formula & space group & theory & result \\
\hline
CuAlO$_{2}$ & #122 & r2SCAN meta-GGA & ΔE$_{f}$ -2.08 eV per atom \\
Na2MgH4 & I41/acd & HSE06 hybrid DFT & calculated smallest direct gap 4.66 eV; calculated band gap with SOC 4.53 eV \\
RbLi6IrO6 & R-3m & r2SCAN meta-GGA & average Bader charge of Rb 0.79 e; average Bader charge of Li 0.88 e; average Bader charge of Ir 1.99 e; average Bader charge of O -1.34 e \\
HgTl & Pm-3m & r2SCAN meta-GGA & ε$_{2}$ at 0.5 eV excluding the intraband (Drude) term 41; ε$_{2}$ at 0.75 eV excluding the intraband (Drude) term 11; ε$_{2}$ at 1 eV excluding the intraband (Drude) term 4.2; ε$_{2}$ at 1.25 eV excluding the intraband (Drude) term 3.1; ε$_{2}$ at 1.5 eV excluding the intraband (Drude) term 3.5; ε$_{2}$ at 2 eV excluding the intraband (Drude) term 3.5 \\
ZnInGa$_{5}$ & #123 & r2SCAN meta-GGA & number of 4s electrons per gallium atom in filled states 1.2; gallium 4s band centre (filled states only, Fermi level at zero) -5.67 eV; number of 4p electrons per gallium atom in filled states 2.0; gallium 4p band centre (filled states only, Fermi level at zero) -4.21 eV \\
BaTi5O11 & P21/c & r2SCAN meta-GGA & elastic constant C$_{11}$ 245 GPa; elastic constant C$_{12}$ 106 GPa; elastic constant C$_{13}$ 79.7 GPa; elastic constant C$_{22}$ 234 GPa; elastic constant C$_{23}$ 69.7 GPa; elastic constant C$_{33}$ 273 GPa \\
Ga(SO4)F & C2/c & r2SCAN meta-GGA & elastic constant C$_{46}$ 1.0 GPa \\
RuRh$_{6}$Pt$_{5}$ & #71 & r2SCAN meta-GGA & average Bader charge of Ru 0.37 e; average Bader charge of Rh 0.14 e; average Bader charge of Pt -0.24 e \\